DFT results

BeB2O4 (R-3) by DD-r2SCANH -> calculated bandgap 11.6 eV
sodium gallium aluminum fluoride (NaGaAlF7) (#63), spin-unpolarized by r2SCAN+rVV10 -> ρ_calc 4.15 g/cm³, atomization energy per atom 4.64 eV/atom
RbLa4Sb2AsTe2 (R3m) by r2SCAN+rVV10 -> elastic shear modulus 24 GPa, Young modulus 62 GPa
Al3(NH)(NH2)N2 (#4) by r2SCAN -> total magnetic moment per atom 0.0 Bohr magnetons per atom
Cu3Au-type Zr3In by r2SCAN -> ρ_calc 7.25 g/cm³, E_hull (compound itself excluded from the hull) -43 meV/atom, atomization energy per atom 5.17 eV/atom, electronic density of states at the Fermi level N(EF) 0.70 per eV per atom
AlB3O6 (#12) by HSE06 -> calculated Eg (direct) 7.21 eV
Pt2SnH2 (I4/mmm) by r2SCAN+rVV10 -> ρ_calc 14.19 g/cm³, E_hull (compound itself excluded from the hull) 377 meV/atom, atomization energy per atom 3.99 eV/atom, electronic density of states at the Fermi level N(EF) 0.29 per eV per atom
Mg5Zr2Rh3 intermetallic (#123) by r2SCAN -> V/N 19 Å^3/atom
TiGeSe (#129) by r2SCAN -> V/N 17 Å^3/atom
scandium hafnium palladium silicide (ScHf5Pd16Si7) (#123) by r2SCAN -> V/N 15 Å^3/atom
gadolinium yttrium gallium oxide (GdY17Ga6O36) (#1) by r2SCAN (remark: the magnetic order is undecided) -> total magnetic moment per atom 0.1 Bohr magnetons per atom
titanium vanadium carbide (TiVC) (#166), (10-17) surface plane by r2SCAN -> WF 4.1 eV
ThRuGaH2 (P63/mmc), (10-12) surface by RPBE -> ΔE_ads of undissociated N2 at the RPBE level -0.24 eV
Ga4Sb3S4 (C2), no spin by r2SCAN+D4 -> ΔEf -0.5 eV/atom
Ag2Ge5O8 (#14) by r2SCAN -> total magnetic moment per atom 0.0 Bohr magnetons per atom
Ge3Mo2O12 (#15) by r2SCAN+rVV10 -> ρ_calc 5.64 g/cm³, E_hull (compound itself excluded from the hull) 64 meV/atom, atomization energy per atom 5.36 eV/atom
CdAl2SiSb4 (#121) by r2SCAN+rVV10 -> ρ_calc 4.80 g/cm³, E_hull (compound itself excluded from the hull) 43 meV/atom, atomization energy per atom 3.20 eV/atom
Ge5Si3 (#215) by r2SCAN -> V/N 22 Å^3/atom
Ba2Mg2As2Se (R-3m) by HSE06 -> calculated bandgap 1.8 eV
PbO (Im-3), (321) surface by r2SCAN -> γ_surf 0.3 J m-2
CsGa(SeO4)2 (#148) by r2SCAN+rVV10 -> elastic shear modulus 24 GPa, Young modulus 58 GPa
AgSc(CO3)2 (R-3) by r2SCAN+rVV10 -> total magnetic moment per atom 0.0 Bohr magnetons per atom
copper tin arsenide (CuSn2As3) (#119) by r2SCAN+rVV10 -> V/N 26 Å^3/atom
TiP2O7 (#14) by r2SCAN+rVV10 -> total magnetic moment per atom 0.0 Bohr magnetons per atom
Sc15Zr21B4C36(001) (#8) by RPBE (remark: on the second side of (001), O next to Sc, H to C and Sc) -> ΔE‡(H2O* dissociation, RPBE) 0.16 eV, RPBE transition-state energy for H2O dissociation -0.30 eV
RbTh2(AsO4)3 (#15) by r2SCAN -> total magnetic moment per atom 0.0 Bohr magnetons per atom
Ti2ON(10-14) (#166) by the study of adsorption in HSE06+D4 (starting from r2SCAN's structures) -> energy change on hydrogen adsorption using the HSE06 hybrid functional with Grimme's D4 dispersion -0.48 eV
Cs24Sn7Sb2Te23 (P1) by HSEsol -> total magnetic moment per atom 0.0 Bohr magnetons per atom
calcium magnesium telluride (CaMgTe2) (#227) by r2SCAN+rVV10 -> calculated bandgap 2.2 eV
gallium aluminum telluride (GaAl3Te4) (#156) by r2SCAN+rVV10 -> ΔEf -0.4 eV/atom
CaPbGeO4 (#62) by r2SCAN+rVV10 -> ΔEf -2.2 eV/atom
Pt2CuAl intermetallic (#123) by r2SCAN -> elastic shear modulus 92 GPa, Young modulus 241 GPa